[B2GP-PLYP-D3(BJ)//ωB97X-D3(BJ)] I⁺ + Ca + 2e⁻ channel in the electron ionization of gas-phase CaI (remark: not checked against measurements): thermochemical threshold at 0 K = 13.12 eV